Simulation summary

Compound  Symmetry  Method  Atomic volume [Å³/atom]
monoclinic CdBr3  C2, #5  HSE  41.3